DFT results

Task: estimate the WC result for TiLa2BaO6 (C2/m, monoclinic).
Answer: calculated bandgap 2.88 eV

Q: What does HSE06 give for TiPt2Al (Fm-3m) (on the lattice of TiCu2Al)?
A: The calculated bandgap is 0.00 eV.

Q: What does evGW0@r2SCAN give for vanadium(V) oxide arsenate (VAsO5) (P4/nmm, tetragonal)?
A: The calculated bandgap is 4.38 eV.

Task: estimate the PBEsol result for NbAl2LiO6 (R3, rhombohedral).
Answer: calculated bandgap 3.58 eV

Q: What does PBEsol give for SnGeSi6 (Pm) (+0.75% shear strain between [100] and [001])?
A: The calculated bandgap is 0.00 eV.

Task: estimate the MS2 result for Al2SiSe (I-42d, tetragonal).
Answer: calculated bandgap 1.52 eV

Q: What does PBE0 give for GaIn5Sb6 (C222, orthorhombic)?
A: The calculated bandgap is 0.80 eV.

Task: estimate the HISS+SOC result for Pb3SnSeTe3 (P4/mmm) (+1% biaxial strain in the (001) plane).
Answer: calculated bandgap 0.41 eV

Q: What does PBEsol give for zincblende Si0.5Ge0.5 (+1% biaxial strain parallel to (110))?
A: The calculated bandgap is 0.38 eV.
As measured, Si0.5Ge0.5 (alloy, amorphous) has an optical gap of 1.43 eV (film, hydrogenated a-Si,Ge:H, about 50 at.% Ge, magnetron sputtered, Tauc plot).

Task: estimate the HISS result for AgTlI4 (I-4) (at 3 GPa).
Answer: calculated bandgap 1.64 eV

Q: What does HSE06 give for copper monoxide (CuO) (P42/mmc, tetragonal) (ε_[001] = +1.2%, uniaxial)?
A: The calculated bandgap is 0.00 eV.

Task: estimate the HISS result for La3ZnCd (Cmcm).
Answer: calculated bandgap 0.00 eV

Task: estimate the HSE06 result for ZnCuAgSiTe4 (I-4, tetragonal).
Answer: calculated bandgap 1.00 eV

Q: What does HISS give for WTe3Se8 (R-3m) (at 1 GPa)?
A: The calculated bandgap is 0.00 eV.

Q: What does TASK give for AlGa3InAs2Sb3 (Cm, monoclinic) (at 1.5 GPa)?
A: The calculated bandgap is 1.10 eV.

Task: estimate the LDA result for Ba2Pb2As2O (I4/mmm).
Answer: calculated bandgap 0.00 eV

Q: What does HSE06 give for AlCo3Mn2 (Cmmm, orthorhombic) (+0.75% biaxial strain parallel to (100))?
A: The calculated bandgap is 0.00 eV.

Task: estimate the HSE12+SOC result for BaSiO3 (R-3m) (+1.2% biaxial strain in the (11-20) plane).
Answer: calculated bandgap 5.70 eV

Task: estimate the mTASK result for Nb2O2IBr3 (P1, triclinic) (uniaxially strained by +3% along [010], zero transverse strain).
Answer: calculated bandgap 1.32 eV

Q: What does HSE06 give for Al7NP6 (I-4m2) (on the lattice of Ga7NP6)?
A: The calculated bandgap is 2.17 eV.

Task: estimate the HISS result for InB3Sb2As2 (Amm2).
Answer: calculated bandgap 0.00 eV

Task: estimate the MS0 result for MgBa3O (Pm-3m, cubic).
Answer: calculated bandgap 0.00 eV

Task: estimate the PBEsol0 result for α-trigermanium tetranitride (ε_[11-20] = -1.2%, uniaxial).
Answer: calculated bandgap 4.61 eV

Task: estimate the evGW0@PBEsol result for PbIrNb (F-43m, cubic).
Answer: calculated bandgap 1.03 eV